{"compound": "AlCo4Nb", "space_group": "F-43m", "system": "-0.75% uniaxial strain along [001]", "method": "DFT-HSE06", "volume [Å³/atom]": 12}
{"compound": "V3Ta2", "space_group": "Fmmm", "system": "at 12 GPa", "method": "DFT-HSE06", "volume [Å³/atom]": 14}
{"compound": "BiCdInCl6", "space_group": "P312", "method": "DFT-PBEsol", "volume [Å³/atom]": 31}
{"compound": "Al3Ga2Hf", "space_group": "P-4m2", "method": "DFT-HSE06", "volume [Å³/atom]": 18}